Computed values

WTa [C2/m] by DFT-r2SCAN -> interband contribution to ε2 at 0.5 eV 43, interband contribution to ε2 at 0.75 eV 25, interband contribution to ε2 at 1 eV 25, interband contribution to ε2 at 1.25 eV 21, interband contribution to ε2 at 1.5 eV 21, interband contribution to ε2 at 2 eV 21
Li3Pd2Ga3 [R3m] by DFT-r2SCAN -> unscreened Drude ħω_p 6.88 eV, lowest unscreened intraband plasma energy over electric-field directions 6.29 eV, lowest plasmon energy 13.81 eV, plasmonic quality factor −ε1/ε2 at 633 nm 1.8, solar absorptance of an opaque sample 25 %, daylight transmittance of a 10 nm film 47 %